First-principles data

MACE-MPA-0+D3(BJ) (machine-learned potential) predicts that LiBiTi2O6 in P4mm (remark: doubtful: the cell is unstable against strain in DFT) has an elastic stiffness constant C<sub>11</sub> of 202.8 GPa, an elastic stiffness constant C<sub>12</sub> of 15.90 GPa, an elastic stiffness constant C<sub>13</sub> of 42.48 GPa, an elastic stiffness constant C<sub>33</sub> of 47.27 GPa and an elastic stiffness constant C<sub>44</sub> of -37.15 GPa.